formula & case & theory & remark & result \\
\hline
amorphous HfO₂ with a surface F density of 6.7 nm⁻² & reaction Ru(dmbd)(CO)3 → Ru(dmbd)(CO)2* + CO (Ru(dmbd)(CO)3 = tricarbonyl(2,3-dimethylbutadiene)ruthenium), 1.19 nm² cell & ωB97M-V//r2SCAN+rVV10 & r2SCAN+rVV10 missed its lab check on barriers; one patch of a glass that a learned potential made; the slab has a lower form & activation energy Ea referenced to the adsorbed state 1.22 eV; ETS relative to the separated reactants 0.04 eV \\
clean (100) surface of TiN & reaction [C4H9S]* + CCTBA → [C4H9S]Co2(CO)5(C6H10)* + CO (CCTBA = dicobalt hexacarbonyl tert-butylacetylene) at a full inhibitor layer of butanethiol (bound by BuSH → C4H9S* + ½ H2; 5.6 per nm²), less one molecule per cell,, 1.78 nm² cell & r2SCAN+rVV10 & not checked against measurements; a structure isn't fully relaxed; from a constrained structure, not a true saddle; its electronic state is in doubt; the reference layer relaxed to a lower form & activation energy Ea referenced to the adsorbed state 4.59 eV \\
amorphous Al2O3 with 7.2 OH per nm², carrying the product of O-H* + MoCp2H2 → O-MoH2(C5H5)* + CpH & reaction MoH2(C5H5)* + H2 → MoH3* + CpH, 1.11 nm² cell & rev-vdW-DF2//r2SCAN+rVV10 & not checked against measurements; a lower path may exist; a spin crossing wasn't calculated; one patch of a glass that a learned potential made; the slab has a lower form & activation energy Ea referenced to the adsorbed state 1.32 eV; ETS relative to the separated reactants 1.22 eV \\
model native oxide of Mo: a-MoO₃, 4.1 OH nm⁻² & reaction O-H* + Ru(EtCp)2 → O-Ru(EtCp)* + EtCpH (Ru(EtCp)2 = bis(ethylcyclopentadienyl)ruthenium) at a full inhibitor layer of ethanol (bound by EtOH + OH* → C2H5O* + H2O; 3.4 per nm²), less one molecule per cell,, 1.46 nm² cell & optB88-vdW//r2SCAN+rVV10 & not checked against measurements; from a constrained structure, not a true saddle; one patch of a glass that a learned potential made; the adsorbed precursor is ionized, so this holds only at about one per cell & activation energy Ea referenced to the adsorbed state 1.48 eV \\